DFT results

## β-Si3N4(0001) with 6.0 NH2 and 6.0 NH per nm², etch step (*N)2(*NH)GeF + HF(g) → (*N)2GeF2···*NH2 (HF adding across the Ge-N back bond (to *NH); Ge in place of the reacting Si atom), 1.50 nm² cell
r2SCAN+rVV10 results
Ge-F distance at the transition state (a bond that the reaction forms): 2.42 Å
N-H distance at the transition state (a bond that the reaction forms): 1.06 Å
scissile F–H bond length in the transition structure: 1.47 Å

## Si(111) with one H on each top Si atom, etch step (*Si)GeCl3 + HF(g) → *SiH + GeCl3F(g) (HF breaking the last Ge-Si back bond), surface area of 1.15 nm² per cell
r2SCAN+rVV10 results
r(Ge-F) at the TS, bond formed: 1.97 Å
r(Si-H) at the TS, bond formed: 1.72 Å
r(F-H) at the TS, bond broken: 1.34 Å
r(Ge-Si) at the TS, bond broken: 2.82 Å
lower bound on ν‡, the imaginary frequency at the saddle point: 958 cm⁻¹

## Si0.5Ge0.5(100)-(2×1), with one H on each dimer atom, etch step (*Ge)2GeF2 + HF(g) → (*Ge)GeF3 + *GeH (HF breaking the Ge-Ge back bond; once the site has reacted with 1 HF), 1.22 nm² cell
r2SCAN+rVV10 results
remark: one random arrangement of the alloy
r(Ge-F) at the TS, bond formed: 1.95 Å
r(Ge-H) at the TS, bond formed: 1.83 Å
r(F-H) at the TS, bond broken: 1.15 Å
r‡(Ge-Ge), bond cleaved in the reaction: 3.11 Å
lower bound on ν‡, the imaginary frequency at the saddle point: 728 cm⁻¹

## dimerized Ge(100)-(2×1) with one terminal Ge-F bond per dimer atom, etch step (*Ge)2(*GeF)GeF + HF(g) → (*Ge)2GeF2 + *GeHF (HF breaking the Ge-Ge dimer bond), simulation cell of 1.28 nm²
r2SCAN+rVV10 results
Ge-F distance at the transition state (a bond that the reaction forms): 2.13 Å
Ge-H distance at the transition state (a bond that the reaction forms): 2.37 Å
scissile F–H bond length in the transition structure: 0.97 Å
scissile Ge–Ge bond length in the transition-state geometry: 3.23 Å